Crystal & Space group & System & Method & Result \\
\hline
WTa$_2$O$_6$ & P4$_2$/mnm & - & r2SCAN+U & effective mass of electrons 1.10 m₀ \\
Co$_4$SrO$_8$ & C2/m & - & r2SCAN+U & stiffness matrix element C$_{44}$ 27.9 GPa; stiffness matrix element C$_{55}$ 21.9 GPa; stiffness matrix element C$_{66}$ 93.9 GPa; stiffness matrix element C$_{15}$ 6.8 GPa; stiffness matrix element C$_{25}$ -7.8 GPa; stiffness matrix element C$_{35}$ -0.2 GPa \\
ZnPdSc$_2$ & P4/mmm & - & r2SCAN & G 44.7 GPa; Young modulus 117 GPa; Poisson coefficient 0.31; ρ 5.99 g/cm3; hydrostatic bulk modulus 101 GPa; universal anisotropy index A^U 0.49 \\
Au$_2$SbTe & R$\bar{3}$m & 121Sb nuclear gamma resonance (NGR) spectrum & r2SCAN & antimony isomer shift referenced to InSb -1.92 mm/s; electric quadrupole interaction parameter eQV_zz for antimony 1.34 mm/s; electric field gradient V$_{zz}$ at Sb -3.05 ×10²¹ V/m²; EFG asymmetry (Sb) 0.00 \\